{"compound": "reaction CH₃CH₂I* → C₂H₅* + I* on Ru(0001) precovered with 0.6 p-cymene per nm²", "system": "1.59 nm² cell, cymene: p-cymene", "method": "optB88-vdW//rev-vdW-DF2", "remark": "the same calculation in rev-vdW-DF2 missed its lab check on clean surfaces' barriers; any barrier to entering the layer is left out", "TS energy vs. gas-phase reactant [eV]": -0.91}
{"compound": "α-AlF₃, (112̄0) surface", "system": "ligand transfer F* + AlCl(CH3)2 → Cl* + AlF(CH3)2, which hands Cl to a top Al atom (originally bonded to 5 F), 1.39 nm² cell", "method": "transition-state theory on HSE06-D3(BJ)//r2SCAN+rVV10", "remark": "r2SCAN+rVV10 missed its lab check on barriers; a higher saddle may lie on the way; a lower path may exist; the products lie above the transition state", "log10 k (k in s⁻¹) at 150 °C, starting from the adsorbed state": 10.2, "log10 k (k in s⁻¹) at 250 °C, starting from the adsorbed state": 10.6, "log10 k (k in s⁻¹) at 350 °C, starting from the adsorbed state": 10.8}
{"compound": "N3≡Ga• + CH₃ near the polar-face Si₃N₄/GaN interface", "system": "0.6 Å into the GaN from interface 1, the Ga face, (0001), of GaN against Si3N4", "method": "HISS", "remark": "one site in one model; the site was built around H, so may be tight; a lower structure may be missing; its depth differs with its charge; not checked against measurements", "passivation reaction energy (negative if exothermic) exchanging atoms with graphite and H2 molecules (Fermi level at mid-gap of GaN) [eV]": 0.39, "passivation reaction energy (negative if exothermic) from CH₄, releasing 1/2 H₂, Fermi level at mid-gap of GaN [eV]": 1.84}
{"compound": "amorphous GaZnO_x (Ga/Zn = 1/5)", "system": "O atom (bonded to 4 Zn; 2.72 Å from the defect) at interstitial H (charge -1; as H on metal; nearest metals Zn at 1.6 Å, Zn at 1.8 Å, Zn at 3.0 Å, Zn at 3.0 Å and Zn at 3.2 Å)", "method": "LAK on r2SCAN geometries", "remark": "such values missed their lab check; a learned potential made the glass; usually not the lowest form at this charge", "¹⁷O NMR quadrupolar coupling parameter C_Q [MHz]": 1.54}